Sr<sub>2</sub>LuPaO<sub>6</sub> (space group P2<sub>1</sub>/c); r2SCAN; density 7.38 g/cm³; energy above competing phases -28 meV/atom; cohesive energy 6.78 eV/atom
alpha-NaFeO2-type SrHfN<sub>2</sub>; rev-vdW-DF2; density 8.58 g/cm³; energy above competing phases -88 meV/atom
In<sub>4</sub>SnS<sub>4</sub> (space group Pa-3); r2SCAN; density 4.75 g/cm³; energy above competing phases -30 meV/atom; cohesive energy 3.40 eV/atom [expt.: In4SnS4 (cubic): density = 4.981 g/cm³ (calculated from X-ray cell)]
KCuTe (space group P6<sub>3</sub>/mmc); r2SCAN+rVV10; density 4.56 g/cm³; energy above competing phases 2 meV/atom; cohesive energy 3.21 eV/atom
CdSeO<sub>3</sub> (space group Pnma); r2SCAN+rVV10; density 5.94 g/cm³; energy above competing phases -69 meV/atom; cohesive energy 3.69 eV/atom
Sc<sub>3</sub>BiO (space group Pm-3m); r2SCAN+rVV10; density 6.64 g/cm³; energy above competing phases 239 meV/atom; cohesive energy 5.08 eV/atom; states at Fermi level 1.05 per eV per atom
Pd<sub>5</sub>Te<sub>7</sub> (space group C2/m); r2SCAN; density 8.09 g/cm³; energy above competing phases 103 meV/atom; cohesive energy 3.28 eV/atom; states at Fermi level 0.51 per eV per atom
Ag<sub>2</sub>ZnIn<sub>2</sub>S<sub>5</sub> (space group C222<sub>1</sub>); r2SCAN+rVV10; density 4.81 g/cm³; energy above competing phases 13 meV/atom; cohesive energy 3.49 eV/atom
chalcopyrite CuAlSe<sub>2</sub>; r2SCAN; density 4.78 g/cm³; energy above competing phases -38 meV/atom; cohesive energy 3.90 eV/atom [expt.: density = 4.69 g/cm³ (chalcopyrite, 298 K)]
K<sub>2</sub>SnTe<sub>3</sub> (space group Cmce); r2SCAN+rVV10; density 4.49 g/cm³; energy above competing phases -18 meV/atom; cohesive energy 2.98 eV/atom
ThCu<sub>2</sub>In (space group Fm-3m); r2SCAN; density 10.02 g/cm³; energy above competing phases 51 meV/atom; cohesive energy 4.29 eV/atom; states at Fermi level 0.43 per eV per atom
Mg<sub>2</sub>Ni<sub>2</sub>Sn (space group P-3m1); r2SCAN+rVV10; density 5.62 g/cm³; energy above competing phases 65 meV/atom; cohesive energy 3.56 eV/atom; states at Fermi level 0.48 per eV per atom
Pb<sub>2</sub>YSbO<sub>6</sub> (space group C2/c); r2SCAN+rVV10; density 8.39 g/cm³; energy above competing phases 3 meV/atom; cohesive energy 5.17 eV/atom
Ti<sub>3</sub>Mn<sub>2</sub>In (space group P4/mmm); r2SCAN; density 6.79 g/cm³; energy above competing phases 46 meV/atom; cohesive energy 3.99 eV/atom; states at Fermi level 0.40 per eV per atom
Li<sub>2</sub>ZrWO<sub>6</sub> (space group R3); r2SCAN; density 5.96 g/cm³; energy above competing phases 48 meV/atom; cohesive energy 6.16 eV/atom
Nb<sub>5</sub>Se<sub>2</sub> (space group I4/mmm); r2SCAN; density 7.61 g/cm³; energy above competing phases 9 meV/atom; cohesive energy 5.84 eV/atom; states at Fermi level 0.67 per eV per atom
TaVC<sub>2</sub> (space group R-3m); r2SCAN; density 10.49 g/cm³; energy above competing phases 62 meV/atom; states at Fermi level 0.35 per eV per atom
InGeSe<sub>3</sub> (space group R-3); r2SCAN+rVV10; density 5.52 g/cm³; energy above competing phases -44 meV/atom; cohesive energy 3.48 eV/atom
MnVS<sub>3</sub> (space group R-3); r2SCAN; density 3.79 g/cm³; energy above competing phases 46 meV/atom; cohesive energy 4.39 eV/atom; states at Fermi level 0.40 per eV per atom
ScFe<sub>6</sub>Al<sub>6</sub> (space group Immm); r2SCAN; density 5.04 g/cm³; energy above competing phases -15 meV/atom; cohesive energy 4.46 eV/atom; states at Fermi level 0.43 per eV per atom
Mo<sub>3</sub>Ni (space group Pm-3n); r2SCAN; density 10.05 g/cm³; energy above competing phases 83 meV/atom; cohesive energy 5.32 eV/atom; states at Fermi level 1.05 per eV per atom
Cd<sub>4</sub>B<sub>6</sub>O<sub>13</sub> (space group I-43m); r2SCAN+rVV10; density 5.08 g/cm³; energy above competing phases 30 meV/atom; cohesive energy 5.68 eV/atom
Lu<sub>2</sub>SiI<sub>2</sub> (space group R-3m); r2SCAN+D4; density 6.78 g/cm³; energy above competing phases -29 meV/atom
ordered Mg<sub>0.5</sub>Cd<sub>0.5</sub>Te<sub>0.25</sub>Se<sub>0.75</sub> (space group C2); r2SCAN+rVV10; density 4.61 g/cm³; energy above competing phases 47 meV/atom; cohesive energy 3.10 eV/atom